First-principles data

At the r2SCAN meta-GGA level, Sc4ZrTi3Co8 (Pm-3m) (remark: doubtful) shows an energy of mixing from ScTiCo2 and ScZrCo2 in the Fm-3m structure of 7.930 meV/atom, a Poisson's ratio (Hill average) of 0.240, a longitudinal speed of sound in a polycrystal of 6.080 km/s, a transverse speed of sound in a polycrystal of 3.554 km/s and an elastic Debye temperature of 478.2 K.